DFT results

With rev-vdW-DF2, we obtain for atomic bromine adsorbed on molybdenum (110) with bromine preadsorbed at 3.6 atoms/nm² (in-plane cell area 1.12 nm²) a net Bader charge on the adsorbate of -0.51 e, a work function change on adsorption of -0.01 eV and a highest harmonic wavenumber of the adsorbate of 160 cm-1.
Calculations on Ru(cyclo[CCHCHCHCHCH])(chd) adsorbed on Ru(0001) (chd: 1,3-cyclohexadiene) with rev-vdW-DF2 yield a net Bader charge on the adsorbate of -0.30 e, a work function change on adsorption (one adsorbate per 1.59 nm²) of -1.00 eV and a highest harmonic wavenumber of the adsorbate of 3088 cm-1.